We ran transition-state theory on RPBE//r2SCAN+rVV10 on the reaction GeH4(g) → GeH3* + H* (dissociative adsorption) at the two atoms of the upper terrace's last dimer (bare Si and bare Si) on otherwise hydrogen-terminated Si(001) 2x1 surface with rebonded SB-type steps (4.73 nm² simulation cell) (remark: r2SCAN+rVV10 missed its lab check on barriers) and found that its log10 of the rate of crossing the barrier in s⁻¹ (from the gas at 1 Torr, per free site, 400 °C) is -0.3, its log10 of the rate of crossing the barrier in s⁻¹ (from the gas at 1 Torr, per free site, 600 °C) is 0.5, its log10 of the rate of crossing the barrier in s⁻¹ (from the gas at 1 Torr, per free site, 800 °C) is 1.0 and its log10 of the rate of crossing the barrier in s⁻¹ (from the gas at 1 Torr, per free site, 1000 °C) is 1.4.

When the reaction O-AlMe2* + H2O → O-AlMe(OH)* + CH4 (co-reactant's ligand exchange; following O-H* + AlMe3 → O-AlMe2* + CH4; the grafted Al is bonded to one O and one OH of the surface) on α-cristobalite SiO2(101) with single silanols (one OH per surface Si) at 4.9 per nm² (1.63 nm² simulation cell) is calculated with transition-state theory on HSE06-D3(BJ)//r2SCAN+rVV10 (remark: r2SCAN+rVV10 missed its lab check on barriers), the log10 of the rate of crossing the barrier in s⁻¹ (from the gas at 1 Torr, per free site, 200 °C) is 3.6, the log10 of the rate of crossing the barrier in s⁻¹ (from the gas at 1 Torr, per free site, 300 °C) is 3.3, the log10 of the rate of crossing the barrier in s⁻¹ (from the gas at 1 Torr, per free site, 400 °C) is 3.1, the log10 of the rate constant of crossing the barrier in s⁻¹ (from the adsorbed state, 100 °C) is 2.0, the log10 of the rate constant of crossing the barrier in s⁻¹ (from the adsorbed state, 200 °C) is 4.0 and the log10 of the rate constant of crossing the barrier in s⁻¹ (from the adsorbed state, 300 °C) is 5.2.

We ran transition-state theory on HSE06-D3(BJ)//r2SCAN+rVV10 with a ωB97M-V cluster correction on the reaction Si2H6(g) → SiH3* + SiH3* (dissociative adsorption) at two bonded surface atoms (bare Ge and bare Ge) on otherwise H-saturated Si(110) (1.25 nm² simulation cell) (remark: r2SCAN+rVV10 missed its lab check on barriers) and found that its log10 of the rate of crossing the barrier in s⁻¹ (from the gas at 1 Torr, per free site, 400 °C) is -1.8, its log10 of the rate of crossing the barrier in s⁻¹ (from the gas at 1 Torr, per free site, 600 °C) is -1.0, its log10 of the rate of crossing the barrier in s⁻¹ (from the gas at 1 Torr, per free site, 800 °C) is -0.5, its log10 of the rate of crossing the barrier in s⁻¹ (from the gas at 1 Torr, per free site, 1000 °C) is -0.1, its log10 of the rate constant of crossing the barrier in s⁻¹ (from the adsorbed state, 400 °C) is 5.2 and its log10 of the rate constant of crossing the barrier in s⁻¹ (from the adsorbed state, 600 °C) is 6.6.